Calculated properties

We ran r2SCAN+rVV10 on Th₃O₅S (space group P3̄m1, #164) and found that its volume is 16.9 Å³/atom.